Simulation summary

Compound; Symmetry; Case; Functional; Remark; ΔE_sub [eV]
C15 Bi2K; -; cesium replacing potassium (CsK), 1 in 8; PET-OMat-S (machine-learned potential); -; 0.0
NbTaO5; P21/m, No. 11; phosphorus replacing oxygen (PO) (next to 1 Nb and 1 Ta), 1 in 20; PBEsol; doubtful: it includes the strain energy of another functional's geometry; 6.4
MnCd3Te4; Pmm2, No. 25; antimony replacing tellurium (SbTe) (next to 3 Cd and 1 Mn), 1 in 16; r²SCAN; -; 1.7
HfNbAl6; C2/m; Fe substituting for Al (next to 8 Al, 3 Hf and 1 Nb), 1 in 18; PBE; -; 1.0
Pb2CuTeO6; I4/m; P substituting for O (1-fold site), 1 in 30; r2SCAN+rVV10; doubtful: it includes the strain energy of another functional's geometry; 4.9
Zr2HfCN2; I4mm, No. 107; titanium replacing hafnium (TiHf), 1 in 5; PBE; -; 0.5
TiHf3C4; Cmmm, No. 65; zirconium replacing titanium (ZrTi), 1 in 4; AM05; doubtful: it includes the strain energy of another functional's geometry; -0.2
ScGe2SbTe5; P3m1, No. 156; tin replacing antimony (SnSb), 1 in 4; MACE-MPA-0 (machine-learned potential); doubtful: it includes the strain energy of another functional's geometry; -0.5
La6GaAs; P4/mmm; Ge substituting for As, 1 in 4; PBE; -; 0.7